Computed values

Q: What does revTPSS give for NiFe3B2 (space group Fmm2)?
A: The magnetic moment is 1.06 μB/atom.

Q: What does DFT (PBE) give for GeTeO4 (space group Cmmm) (at 10 GPa)?
A: The hole mass (harmonic mean over directions) is 0.560 m_e.

Q: What does MACE-MPA-0+D3(BJ) (machine-learned potential) give for GaB3N3As (space group Pmm2)?
A: The volume is 12.3 Å³/atom.

Task: estimate the DFT (PBE) result for Sc2YN3 (space group P-3m1) (-1.6% biaxial strain in the (0001) plane).
Answer: strain normal to the (0001) plane 0.711 %

Q: What does DFT (PBE) give for magnetite (Fe3O4) (space group Fd-3m) (remark: not the ground state)?
A: The density is 4.978 g/cm³, the mean distance to the nearest neighbour is 1.976 Å, the lattice constant a is 8.517 Å and the mean distance from the Fe site to its first shell of neighbours is 2.042 Å.
Experimentally, it has a density of 5.2 g/cm³ (inverse spinel) and a = 8.394 Å (spinel).

Q: What does PBEsol+U give for CrNiO4 (space group Pnma)?
A: The electron effective mass is 4.59 m_e.

Task: estimate the PET-MAD-S 1.6 (machine-learned potential) result for GeSnSeTe (space group P4/mmm).
Answer: volume 27.3 Å³/atom

Task: estimate the r2SCAN meta-GGA result for MgCdZnO3 (space group P3m1) (+2% biaxial strain in the (11-20) plane).
Answer: hole mass (harmonic mean over directions) 1.111 m_e, energy relative to the unstrained cell 7.518 meV/atom and mean in-plane stress, positive in tension 5.624 GPa